First-principles data

We ran rVV10 on PtSSe [P-3m1] and found that its near-Fermi-level density of states (DOS, window half-width ≈ 0.2 eV) is 0.123 states/eV per atom. We ran HSE06 hybrid DFT on trigonal Ag1 Zr1 [P$\bar{3}$m1, #164] (remark: doubtful: it relaxed to a cell whose proportions differ from the given one's by over 8%) and found that its near-Fermi-level density of states (DOS, window half-width ≈ 0.2 eV) is 0.507 states/eV per atom and its Fermi-surface average of v$_F$ is 3.383 10⁵ m/s. When monoclinic Cr1 Nb6 [C2/m, #12] is calculated with GGA-PBEsol, the near-Fermi-level density of states (DOS, window half-width ≈ 0.2 eV) is 1.262 states/eV per atom. When tetragonal Ge1 Ta1 V1 [P4/nmm, #129] is calculated with r2SCAN meta-GGA, the near-Fermi-level density of states (DOS, window half-width ≈ 0.2 eV) is 0.559 states/eV per atom, the direction-averaged Drude plasma frequency is 4.023 eV, the basal-plane Drude plasma energy ħω_p is 4.065 eV, the ω$_p$ ∥ c is 3.936 eV, the bulk resistivity × MFP, directional mean is 13.61 10⁻¹⁶ Ω m² and the basal-plane ρλ is 13.38 10⁻¹⁶ Ω m².